Simulation summary

RPBE on rescaled r2SCAN geometries gives phosphorus in an interstitial position in Rh [Fm-3m] (most stable site, P next to 6 Rh, P taken from P2 gas) (remark: not checked against measurements) a solution energy without ZPE correction of -0.15 eV and a heat of solution with the ZPE correction calculated in r2SCAN of -0.09 eV.

r²SCAN gives iridium interstitial in amorphous Ti₄₂C₁₇N₄₁ (relaxed from the largest voids, mean over sites) (remark: not checked against measurements; a learned potential made the glass) a formation energy in the Ir-rich limit (bulk Ir reference) of 0.73 eV.

PBEsol on r2SCAN geometries predicts that Al on Mo's site in MoN [Pnma] (remark: not checked against measurements; the perfect host can distort, which makes this less sure) has an E_sol(Al), μ_Al = E_bulk(Al), μ_Mo = E_bulk(Mo) of -0.26 eV.

PBEsol on r2SCAN geometries gives substitutional aluminum on the carbon site in CTa₂ [P-3m1] (remark: not checked against measurements) a heat of solution of aluminum (references: bulk Al, diamond-phase carbon) of 6.58 eV.

r2SCAN+rVV10 on rescaled r2SCAN geometries predicts that H at a vacancy trap on the C sublattice of CMo [P-6m2] (H next to 6 Mo and 8 C, including the vacancy's formation, H taken from H2 gas, removed C referred to the pure element) (remark: not checked against measurements) has a solution energy without ZPE correction of 2.06 eV and a heat of solution with the ZPE correction calculated in r2SCAN of 2.05 eV.

r2SCAN on r2SCAN+rVV10 geometries gives one He atom in vitreous GeS₂ (at one cell's lowest site, centred 3.74 Å from the nearest atom of the undisturbed glass, closest contact He to S 3.74 Å) (remark: not checked against measurements; a learned potential made the glass) an insertion energy (from the gas phase, negative when bound) of 0.00 eV.

RPBE on r2SCAN geometries predicts that substitutional platinum on the nitrogen site in NTi₂ [P4₂/mnm] (remark: not checked against measurements) has a solution energy of Pt relative to bulk Pt and N₂ of 5.84 eV.

r²SCAN predicts that C trapped at a vacancy of N in ZrN [Fm-3m] (C next to 6 Zr, including the vacancy's formation, C taken from diamond, removed N referred to the pure element) (remark: not checked against measurements) has a solution energy without ZPE correction of 1.39 eV.

optB86b-vdW on r2SCAN geometries gives Ni on Ta's site in TaC [Fm-3m] (rich limits set by the pure elements or spontaneous vacancies, ignoring other compounds) (remark: not checked against measurements) a Ni impurity formation energy in the Ta-rich limit, referenced to bulk Ni of 2.86 eV and a Ni impurity formation energy in the C-rich limit, referenced to bulk Ni of 2.27 eV.

r²SCAN gives silicon interstitial in amorphous MoN (relaxed from the largest voids, mean over sites) (remark: not checked against measurements; a learned potential made the glass) a formation energy in the Si-rich limit (bulk Si reference) of -0.16 eV.

r²SCAN predicts that substitutional manganese on the carbon site in CTi [Fm-3m] (rich limits set by the pure elements or spontaneous vacancies, ignoring other compounds) (remark: not checked against measurements) has a Mn impurity formation energy in the Ti-rich limit, referenced to bulk Mn of 4.68 eV and a Mn impurity formation energy in the C-rich limit, referenced to bulk Mn of 5.48 eV.

PBEsol on r2SCAN geometries gives substitutional aluminum on the nitrogen site in NTa [P-6m2] (remark: not checked against measurements; may not be converged with the cell's size) a solution energy of Al relative to bulk Al and N₂ of 9.71 eV.